DFT results

Within HSE06-D3(BJ)//r²SCAN+rVV10 with a ωB97M-V cluster correction, the etch step (*NH)(*O)2SiF + HF(g) + H2O(g) → (*NH)(*O)SiF2 + *OH + H2O(g) (HF breaking the Si-O back bond, with H2O as the proton's relay; NH in place of one of the site's O neighbours) on α-cristobalite SiO<sub>2</sub> cut along the (101) plane and hydroxylated to 4.9 Q³ Si–OH groups per nm² (1.63 nm² cell) (remark: r2SCAN+rVV10 missed its lab check on barriers; a better way to the gas may need less) is found to have a largest forward energy span between any two states of the reaction profile, including desorption of 1.35 eV.
The etch step *WO2 + *Cl → WO2Cl(g) (the W is an adatom, and takes Cl from the terrace) on W(110) with a terrace Cl density of 3.5 per nm² (1.13 nm² cell) was studied in r²SCAN+rVV10 (remark: not checked against measurements; a higher saddle may lie on the way; the open-shell product is less sure), where its effective activation energy E<sub>a</sub>,eff (largest uphill climb from any state to a later one, desorption included) equals 6.20 eV.
Within HSE06-D3(BJ)//r²SCAN+rVV10 with a ωB97M-V cluster correction, the etch step (*Si)SiH3 + H(g) → *Si• + SiH4(g) (H• breaking the last Si-Si back bond) on Si(111), with one H on each top Si atom (1.15 nm² cell) (remark: r2SCAN+rVV10 missed its lab check on barriers; no saddle was found; semilocal DFT tends to lower or remove radicals' barriers) is found to have a largest forward energy span between any two states of the reaction profile, including desorption of 0.24 eV.
inward diffusion of N at the Mo(111) surface (1.9 N atoms/nm², from its most stable site up to 2.15 Å deep to that 2.15 to 4.3 Å deep) was studied in BEEF-vdW on rescaled rev-vdW-DF2 geometries, where its overall energy barrier without zero-point correction equals 1.00 eV.